| Crystal | Space group | Functional | Result |
|---|---|---|---|
| tetragonal LaRhGa | P4/nmm | r²SCAN | distance between the nearest rhodium and gallium atoms 2.54 angstrom; distance between the nearest lanthanum and rhodium atoms 3.10 angstrom |
| triclinic Au₇Ga₅ | P1̄ | r²SCAN | distance between the nearest gold and gallium atoms 2.50 angstrom |
| orthorhombic Mg₃Ir | Pnma | r²SCAN | distance between the nearest magnesium and iridium atoms 2.68 angstrom |
| orthorhombic TmPdGa | Pnma | r²SCAN | distance between the nearest palladium and gallium atoms 2.57 angstrom; distance between the nearest thulium and palladium atoms 2.87 angstrom |
| trigonal RbPtAtO₆ | P312 | r²SCAN | distance between the nearest platinum and oxygen atoms 1.99 angstrom; distance between the nearest astatine and oxygen atoms 2.06 angstrom; distance between the nearest rubidium and oxygen atoms 2.87 angstrom |
| hexagonal VPd₃ | P6₃/mmc | r²SCAN | Pd–Pd nearest-neighbor distance 2.70 angstrom; distance between the nearest vanadium and palladium atoms 2.73 angstrom |
| monoclinic HgIn₂ICl | C2/m | r2SCAN+rVV10 | distance between the nearest indium and chlorine atoms 2.90 angstrom; distance between the nearest mercury and indium atoms 3.13 angstrom; distance between the nearest indium and iodine atoms 3.25 angstrom |
| hexagonal Hf₅ZrAl₃ | P6₃/mcm | r²SCAN | distance between the nearest hafnium and aluminum atoms 2.78 angstrom; Hf–Hf nearest-neighbor distance 2.95 angstrom; Zr–Zr nearest-neighbor distance 2.95 angstrom |